1. Ga4AlSb5 in Imm2, (100) surface, 8.7 Å film: GGA-PBEsol ionization potential 4.60 eV
2. Sc₅InN₆ in P3̄m1, neutral Sc-site vacancy (site 1 of 3), 36-atom supercell, referenced to the pure elements: r²SCAN defect formation energy 10.23 eV
3. wurtzite boron nitride, neutral H in an interstitial position, 36-site supercell, μ_B at the B-rich limit: GGA-PBE (remark: doubtful: it includes the strain energy of another functional's geometry) defect formation energy 5.35 eV
4. CaAl2Si2 in P-3m1, (11-20) surface, 8.3 Å film: GGA-PBE theoretical smallest direct gap 0.862 eV
5. chalcopyrite CuTlSe₂ (110) surface, d_slab = 8.3 Å: GGA-PBEsol mean distance to the nearest neighbour 2.415 Å, distance between the film's outermost nuclei 6.546 Å, shortest distance between two atoms 2.299 Å
6. Ge₂SbGaTe₅ in P3m1, neutral Te-on-Ga antisite defect, 36-atom supercell, referenced to the pure elements: LDA (remark: doubtful: it includes the strain energy of another functional's geometry) defect formation energy 0.46 eV
7. elemental silicon: GGA-PBE longitudinal speed of sound in a polycrystal 8.687 km/s, transverse speed of sound in a polycrystal 5.228 km/s, elastic Debye temperature 628.8 K [experiment: longitudinal speed of sound = 8429 m/s, or 8.429 km/s, transverse speed of sound = 5420 m/s (average value), Debye temperature = 645 K (cubic, single crystal)]
8. RuCS (100) surface in Pmn2₁, d_slab = 7.1 Å: GGA-PBE surface energy 0.83 J/m²
9. iridium ditelluride (110) surface in C2/m, d_slab = 9.3 Å: GGA-PBEsol (remark: doubtful: it includes the strain energy of another functional's geometry) surface energy 1.12 J/m²
10. Hf₂ZrSe₃Te₃, As dopant on a Te site (site 1 of 3) in a sheet, 11.1% As doping: r²SCAN work function 5.33 eV
11. SnPb₂S₃ (110) surface in I4/mmm, d_slab = 11.9 Å: HSE06@PBE theoretical smallest direct gap 1.650 eV
12. Al₃Se₂S, isolated sheet: PBEsol+D3(BJ) ionization potential 5.87 eV
13. ZrO2 in P42/nmc, (100) surface, 9.0 Å film: LAK electron affinity 1.87 eV [experiment: ZrO2 (phase not stated): electron affinity = 2.5 eV]
14. PdNiGe₂ in P2₁/m: GGA-PBE energy of formation -0.36 eV per atom
15. SiO2, (10-10) film, about 7 Å thick: r²SCAN+D3(BJ) electron affinity 4.87 eV
16. rutile SnO2 in P42/mnm: revTPSS theoretical smallest direct gap 1.096 eV [experiment: band gap = 3.62 eV (300 K)]
17. MgHg₂ZnS₄ in Pmm2: GGA-PBEsol lattice constant a 4.013 Å, lattice constant b 4.022 Å, lattice constant c 11.44 Å
18. elemental tin in P6₃/mmc, P substitutional (site 1 of 2), 3.12% P doping: r²SCAN density of states within about 0.4 eV of the Fermi level 0.126 states/eV per atom
19. ZrTaN₂ in P6̄m2, neutral Ta-site vacancy, supercell size: 36 atoms: GGA-PBEsol mean outward shift of the defect site's first shell of neighbours 0.115 Å, largest shift of a host atom 0.135 Å
20. rocksalt niobium(IV) carbide (001) surface in Fm3̄m, d_slab = 9.0 Å: PET-OMat-S (machine-learned potential) surface energy 1.09 J/m² [experiment: NbC (Fm-3m): mean surface energy = 2.35 J/m²]
21. Al₇GaP₄As₄ in Pmm2, neutral As-on-P antisite defect (next to 4 Al), supercell size: 32 atoms: PBE0@PBE (remark: doubtful) theoretical widest gap near the Fermi level 2.564 eV
22. Ga₅AlAs₆ in P3m1, neutral As-site vacancy (site 2 of 6), 36-atom supercell, referenced to the pure elements: MACE-MPA-0 (machine-learned potential) defect formation energy 2.87 eV
23. Sc₂Au₂SnGe in P4̄m2: r²SCAN volume 21.4 Å³ per atom
24. TiMoN2 in P-6m2, (11-20) surface, 8.6 Å film: GGA-PBE mean distance to the nearest neighbour 2.077 Å, distance between the film's outermost nuclei 7.089 Å, shortest distance between two atoms 1.979 Å
25. GaAl₂N₃ (100) surface in Cmc2₁, d_slab = 4.7 Å: HSE06@PBE electron affinity 3.28 eV
26. ordered KBr₀.₂₅Cl₀.₇₅ in Im3̄m: r²SCAN+D4 energy of formation -2.16 eV per atom
27. HfZrGe₂O₈ in I4̄, Si dopant on a Ge site (site 2 of 2), substituted fraction x = 1/4: GGA-PBE lattice constant a 4.871 Å, lattice constant c 10.65 Å, mean distance from the doped site to its 4 nearest neighbours 1.680 Å, change in volume per atom -1.523 %
28. cubic strontium titanium oxide in Pm3̄m, neutral Ti-on-Sr antisite defect, 40-atom supercell, referenced to the pure elements: GGA-PBE defect formation energy 4.68 eV
29. HfTa2C3 in I4/mmm, P substituting for C (next to 4 Hf and 2 Ta), 1 in 15: GGA-PBEsol lattice constant a 3.205 Å, lattice constant c 13.59 Å, mean distance from the doped site to its 6 nearest neighbours 2.398 Å, change in volume per atom 2.881 %
30. MnZnS₂ in P3m1, Ag dopant on a Mn site, substituted fraction x = 1/9: GGA-PBEsol (remark: not the ground state; doubtful) substitution energy 0.12 eV
31. SnSi7 in R3m, neutral Sn vacancy, 32-atom cell: WC (remark: doubtful: the moment doesn't fit the electron count, so bands are partly filled on this k-mesh) net spin moment of the cell 0.815 μB, largest spin moment on one atom 0.060 μB
32. PbSb₂Te₄ in R3̄m, Br dopant on a Te site (3-fold site), substituted fraction x = 1/16: LDA substitution energy -0.37 eV